## rhombohedral Ga6GeLa3Si5 (space group #146)
HSE results
formation energy: -0.42 eV/atom

## PdNiZnIn (space group F-43m)
GGA-PBEsol results
formation energy: -0.31 eV/atom

## tetragonal BaCuMg (space group #129)
PET-OMat-S (machine-learned potential) results
formation energy: -0.04 eV/atom

## SrZn2Al5 (space group Immm)
r2SCAN+SOC results
remark: doubtful: it includes the strain energy of another functional's geometry
formation energy: -0.18 eV/atom

## cubic Co4MgY (space group #216)
r2SCAN-L results
formation energy: -0.17 eV/atom

## tetragonal F2HTl (space group #140)
vdW-DF3-opt2 results
remark: doubtful: it includes the strain energy of another functional's geometry
formation energy: -1.80 eV/atom

## orthorhombic Co3Fe2Mn (space group #65)
LDA results
remark: doubtful: it includes the strain energy of another functional's geometry
formation energy: 0.11 eV/atom

## trigonal AlSi2Sr (space group #164)
HSE results
formation energy: -0.33 eV/atom